Computed values

harmonic transition-state theory on rev-vdW-DF2 run on reaction Co(acac)3* → Co(CH3C(O)CHC(CH2)O)(acac)2* + H* on Co/Si-terminated CoSi(100) precovered with 3.8 I per nm², 1.56 nm² cell, acac: acetylacetonate (remark: this method missed its lab check on clean surfaces' barriers; the search may have missed a lower arrangement of the layer; any barrier to entering the layer is left out; may be too fast, as any rise to the separated fragments isn't counted) finished: decadic logarithm of the reactive sticking coefficient at 300 °C in the absence of blocking by the layer = -7.3
HSE06 run on O vacancy near the interface of SiO2 on strain-relaxed Si0.5Ge0.5(001), 3.1 Å into the amorphous SiO2 from interface 1, at a site bonded to 2 Si (remark: one site in one model; not converged with the cell's size; this method missed its lab check) finished: effective electron correlation energy, U_eff, of the defect in charge state +1 = -1.99 eV
r²SCAN+rVV10 run on α-cristobalite SiO2(101) surface with 4.9 single silanol groups per nm², band of the symmetric Si-C stretch of CH3 bonded to Si (mixed with the symmetric Si-O stretch of O bonded to two Si; motion of the slab's own bonds; one mode per cell) at the reacting site after the step O-H* + SiMe3(NC4H8) → O-SiMe2(NC4H8)* + CH4, 1.6 nm² cell (remark: the product may have lower forms) finished: average bond length for the stretching mode = 1.852 Å, k∥ (Cartesian, interatomic, along the bond) = 15.7 eV/Å²
r²SCAN run on polar orthorhombic (Pca21) Hf0.5Zr0.5O2 with Y on 12.5% of the cation sites and Mo on 6.25% of the cation sites, stress-free, one quasi-random Hf13Zr13Y4Mo2O64 cell, uniform polarization reversal with oxygen crossing the cation planes, through Pbcm (remark: not checked against measurements) finished: activation barrier for ferroelectric switching = 179.3 meV per formula unit, energy of the polarization-reversed state with respect to the starting state, for a fixed dopant arrangement = 4.3 meV per formula unit, ferroelectric polarization Ps along c, half of the total reversal 2P_s = 73.9 μC/cm2
HSE06 ΔSCF on r²SCAN geometries run on amorphous In-Ga-Zn-O (In:Ga:Zn = 1:3:2), O atom (neighbours Ga at 1.83 Å (which has 4 O), Ga at 1.83 Å (4 O), Zn at 1.92 Å (4 O)), defect-free, quenched sample 8 (remark: not checked against measurements; a learned potential made the glass) finished: ΔBE(O 1s) relative to the O mean in the defect-free film = 0.17 eV
PBEsol on r²SCAN geometries run on hafnium diboride (P6/mmm), vacancy-mediated migration of zirconium, on Hf's site, paired with a vacancy of Hf, rich limits set by the pure elements or spontaneous vacancies, ignoring other compounds (remark: the same calculation in r2SCAN missed its lab check; may not be converged with the cell's size; diffusion in real samples may be far faster) finished: Q with thermal equilibrium vacancies (Hf-rich limit) = 11.84 eV, Q with thermal equilibrium vacancies (B-rich limit) = 8.60 eV
r²SCAN run on trimolybdenum silicide (Pm-3n), freestanding 1.12 nm thick membrane with (110) surface orientation, made, 13 atomic layers, both faces Si-terminated, 300 K, current along [001], by projection on atomic spheres finished: fraction of the ballistic conductance carried by layer 7 from the top (Mo) = 11.6 %
HISS run on vacant O site near the interface of orthorhombic-phase Hf0.5Zr0.5O2(100) on amorphous Al2O3, 0.1 Å into the amorphous Al2O3 from interface 2, at a site bonded to 2 Al + 1 Hf + 1 Zr (remark: one site in one model; shallow levels aren't counted; a lower structure may be missing; a broken-symmetry spin state) finished: preferred charge state with EF at the top of the valence band of orthorhombic Hf0.5Zr0.5O2 = 2 e, stable charge state with the Fermi level at the CBM of orthorhombic Hf0.5Zr0.5O2 = -2 e
HSE06 on r²SCAN geometries run on amorphous In-Ga-Zn-O (In:Ga:Zn = 4:1:1), O atom (bonded to 4 In at 2.13 to 2.35 Å), defect-free, quenched sample 5 (remark: such values missed their lab check; a learned potential made the glass; the sign means little, as η is near 1) finished: ¹⁷O QCC (C_Q) = -2.81 MHz
PBEsol on HSE06 geometries run on Si4O5N2-on-silicon system with (001) substrate orientation, O vacancy with added 2 F (charge 0; 1.5 Å into the amorphous Si4O5N2 from the interface; nearest its centre are Si at 1.2 Å, F at 1.4 Å and O at 1.6 Å) in a stack (remark: atoms' shifts narrowly missed their lab check; one small model of the interface) finished: initial-state contribution to the defect-induced O 1s binding-energy shift of an atom 4.3 Å from the defect's center = -0.07 eV, defect-induced ΔEB(Si 2p) (initial state, one atom 4.5 Å from the defect center, lower of 2 distinct values there) = -0.03 eV, defect-induced Si 2p core-level binding energy shift (initial-state approximation, single atom at 4.5 Å from the defect centre, higher-valued of 2 groups there) = 0.04 eV, initial-state contribution to the defect-induced O 1s binding-energy shift of an atom 5.1 Å from the defect's center = -0.19 eV, initial-state contribution to the defect-induced O 1s binding-energy shift of an atom 5.5 Å from the defect's center = -0.05 eV, initial-state contribution to the defect-induced Si 2p binding-energy shift of an atom 5.6 Å from the defect's center = -0.06 eV
rev-vdW-DF2 run on COOH coadsorbed with EtCp on Ir(111) (EtCp preadsorbed at 1.9 nm⁻²), 1.61 nm² cell (remark: this method missed its lab check on clean surfaces; the clean surface's cell may differ in width) finished: change in adsorption energy relative to the clean surface (positive = weaker binding) = 0.03 eV
r²SCAN run on amorphous In-Ga-Zn-O (In:Ga:Zn = 3:2:1), O atom (bonded to 3 In and 1 Zn; 3.01 Å from the defect) at interstitial H (charge +1; as a hydroxyl; nearest metals Ga at 2.4 Å, Zn at 2.4 Å, Zn at 2.6 Å, In at 2.6 Å and In at 2.7 Å) (remark: such values missed their lab check; a learned potential made the glass) finished: ¹⁷O QCC (C_Q) = -1.92 MHz, asymmetry parameter of the nuclear quadrupole interaction = 0.18
rev-vdW-DF2//r²SCAN+rVV10 run on Co(0001) slab, initially bare, with H surface coverage of 28.5 atoms per square nanometre, 0.63 nm² cell (remark: a lower structure may exist; its electronic state is in doubt; r2SCAN+rVV10 missed its lab check on level shifts) finished: work function Φ = 5.10 eV, work function change relative to the unmodified surface = -0.13 eV
HSE06 run on Si vacancy near the interface of a SiO2 layer on 4H-SiC(1-100), 1.9 Å into the 4H-SiC from interface 1, at a site bonded to 4 C (remark: one site in one model; the defect moves or rebonds away from this site; a broken-symmetry spin state; this method missed its lab check; includes rebonding) finished: configuration coordinate displacement ΔQ for the 0/-2 transition = 10.2 amu^½ Å
r²SCAN run on amorphous In-Ga oxide (In:Ga = 1:2), O atom (bonded to 3 Ga; 2.59 Å from the defect) at interstitial H (charge -1; as H on metal; nearest metals Ga at 1.8 Å, In at 2.0 Å, In at 2.7 Å, Ga at 3.2 Å and In at 3.4 Å) (remark: not checked against measurements; a learned potential made the glass; usually not the lowest form at this charge; without the cell's charged background, about 0.2 eV higher per unit of positive charge; with the core hole its sign may differ) finished: initial-state O 1s core-level binding energy shift relative to the O average in the defect-free film = 0.00 eV, initial-state O 1s core-level binding energy shift relative to the same atom in the defect-free structure = -0.22 eV
ωB97M-V/SMD//B3LYP-D4 run on second transition state in the aqueous cleavage of the Si-O bond of Si(OH)2-O in the ring Si(OH)2O(SiH2O) (a cluster model of strained SiO2) by HO2⁻ (keeping its O-O bond), 3 further explicit waters, etchant at 1 mol/L, associative path; at this point: Si-O breaks finished: Si-O Wiberg bond order (bond to the leaving group) = 0.29, IAO charge on the central Si atom = 1.86 e, IAO atomic charge on the departing O atom = -1.07 e